DFT results

DFT (r2SCAN) run on Ta3CP [Cmcm] finished: minimum Ta–C interatomic distance = 2.12 Å, minimum Ta–P interatomic distance = 2.48 Å
r2SCAN+rVV10 run on monoclinic C10H8Au2Br6N2 [C2/c] finished: minimum H–C interatomic distance = 1.08 Å, minimum N–C interatomic distance = 1.33 Å, minimum N–Au interatomic distance = 2.08 Å, minimum Au–Br interatomic distance = 2.41 Å
DFT (r2SCAN) run on hexagonal GeNi2Y [P6_3/mmc] finished: minimum Ni–Ge interatomic distance = 2.40 Å, minimum Y–Ni interatomic distance = 2.81 Å
DFT (r2SCAN) run on hexagonal GaNbS2 [P-6m2] finished: minimum Nb–S interatomic distance = 2.49 Å, minimum Ga–S interatomic distance = 2.96 Å
DFT (r2SCAN) run on tetragonal BMgNi2Rh [P4/mmm] finished: minimum Ni–B interatomic distance = 1.92 Å, minimum Rh–B interatomic distance = 2.02 Å, minimum Mg–Rh interatomic distance = 2.72 Å
DFT (r2SCAN) run on Y6CN2S3 [C2/m] finished: minimum Y–C interatomic distance = 2.49 Å, minimum Y–N interatomic distance = 2.49 Å, minimum Y–S interatomic distance = 2.78 Å
DFT (r2SCAN) run on hexagonal ordered PtSb0.75As0.25 [P-6m2] finished: nearest-neighbour Pt–Pt distance = 2.67 Å, minimum Pt–Sb interatomic distance = 2.72 Å, minimum Pt–As interatomic distance = 2.73 Å
DFT (r2SCAN) run on rhombohedral F6KNa2Np [R3] finished: minimum Na–F interatomic distance = 2.23 Å, minimum Np–F interatomic distance = 2.31 Å, minimum K–F interatomic distance = 2.61 Å
DFT (r2SCAN) run on cubic CuFe4Ta [F-43m] finished: nearest-neighbour Fe–Fe distance = 2.37 Å, minimum Fe–Cu interatomic distance = 2.78 Å, minimum Ta–Fe interatomic distance = 2.78 Å
DFT (r2SCAN) run on rhombohedral CoPd2Sc4 [R-3m] finished: minimum Sc–Pd interatomic distance = 2.74 Å, minimum Sc–Co interatomic distance = 2.76 Å
DFT (r2SCAN) run on tetragonal Ga3MnRh2 [P4/mmm] finished: minimum Rh–Ga interatomic distance = 2.59 Å, minimum Mn–Ga interatomic distance = 2.65 Å
DFT (r2SCAN) run on triclinic ordered Ge0.4375Si0.5625 [P1] finished: nearest-neighbour Si–Si distance = 2.35 Å, minimum Ge–Si interatomic distance = 2.38 Å
DFT (r2SCAN) run on monoclinic Al2Ca5Sn5 [C2/m] finished: minimum Al–Sn interatomic distance = 2.73 Å, minimum Ca–Al interatomic distance = 3.12 Å, nearest-neighbour Sn–Sn distance = 3.15 Å, minimum Ca–Sn interatomic distance = 3.22 Å
DFT (r2SCAN) run on orthorhombic F4GaK [Cmcm] finished: minimum Ga–F interatomic distance = 1.83 Å, minimum K–F interatomic distance = 2.64 Å
r2SCAN+rVV10 run on Na3Ba3Sb2As [P-62m] finished: minimum Na–As interatomic distance = 3.17 Å, minimum Na–Sb interatomic distance = 3.28 Å, minimum Ba–As interatomic distance = 3.36 Å
DFT (r2SCAN) run on orthorhombic As2MgNi5 [Immm] finished: minimum Ni–As interatomic distance = 2.25 Å, minimum Mg–As interatomic distance = 2.84 Å
DFT (r2SCAN) run on monoclinic ordered Na1.5Li0.5SnO3 [C2/m] finished: minimum Sn–O interatomic distance = 2.09 Å, minimum Li–O interatomic distance = 2.22 Å, minimum Na–O interatomic distance = 2.31 Å
r2SCAN+U run on monoclinic CoNaO8S2 [C2/m] finished: minimum S–O interatomic distance = 1.44 Å, minimum Co–O interatomic distance = 1.94 Å, minimum Na–O interatomic distance = 2.37 Å
DFT (r2SCAN) run on tetragonal B2InRh5Sr2 [P4/mbm] finished: minimum Rh–B interatomic distance = 2.20 Å, minimum Sr–B interatomic distance = 2.88 Å, minimum Rh–In interatomic distance = 2.89 Å
r2SCAN+rVV10 run on C13H12Cl2FeN3O3 [P-1] finished: minimum H–O interatomic distance = 0.98 Å, minimum H–C interatomic distance = 1.08 Å, minimum C–O interatomic distance = 1.23 Å, minimum N–C interatomic distance = 1.33 Å, minimum N–Fe interatomic distance = 2.09 Å, minimum Fe–Cl interatomic distance = 2.26 Å
DFT (r2SCAN) run on trigonal Ag2MgSn2Sr [P-3m1] finished: minimum Ag–Sn interatomic distance = 2.77 Å, minimum Mg–Ag interatomic distance = 2.97 Å, minimum Sr–Sn interatomic distance = 3.42 Å
DFT (r2SCAN) run on orthorhombic PPd2Sn [Pnma] finished: minimum Pd–P interatomic distance = 2.37 Å, minimum Pd–Sn interatomic distance = 2.65 Å
DFT (r2SCAN) run on orthorhombic Al4CaIr2 [Pnma] finished: minimum Ir–Al interatomic distance = 2.49 Å, minimum Ca–Al interatomic distance = 3.00 Å
DFT (r2SCAN) run on tetragonal AlCu4Si3Y2 [P-4m2] finished: minimum Cu–Si interatomic distance = 2.32 Å, minimum Cu–Al interatomic distance = 2.43 Å, minimum Y–Si interatomic distance = 3.00 Å
DFT (r2SCAN) run on rhombohedral C2NOTi4 [R-3m] finished: minimum Ti–C interatomic distance = 2.08 Å, minimum Ti–N interatomic distance = 2.15 Å, minimum Ti–O interatomic distance = 2.22 Å
DFT (r2SCAN) run on cubic CuLaSn [F-43m] finished: minimum Cu–Sn interatomic distance = 2.91 Å, minimum La–Cu interatomic distance = 2.91 Å
r2SCAN+rVV10 run on monoclinic AgSe4Te [P2/c] finished: nearest-neighbour Se–Se distance = 2.33 Å, minimum Ag–Se interatomic distance = 2.64 Å, minimum Te–Se interatomic distance = 2.78 Å
DFT (r2SCAN) run on orthorhombic In4La3Pt4 [Immm] finished: minimum Pt–In interatomic distance = 2.75 Å, minimum La–Pt interatomic distance = 3.11 Å
DFT (r2SCAN) run on monoclinic AlHf3Mn8 [Cm] finished: nearest-neighbour Mn–Mn distance = 2.43 Å, minimum Mn–Al interatomic distance = 2.83 Å, minimum Hf–Mn interatomic distance = 2.86 Å
DFT (r2SCAN) run on monoclinic C3Mo2Tm2 [C2/m] finished: minimum Mo–C interatomic distance = 2.02 Å, minimum Tm–C interatomic distance = 2.37 Å
DFT (r2SCAN) run on TaNiP8 [P-31c] finished: nearest-neighbour P–P distance = 2.23 Å, minimum Ni–P interatomic distance = 2.31 Å, minimum Ta–P interatomic distance = 2.57 Å
r2SCAN+rVV10 run on monoclinic Br6CeI2 [C2/c] finished: minimum Ce–Br interatomic distance = 2.65 Å, minimum I–Br interatomic distance = 2.70 Å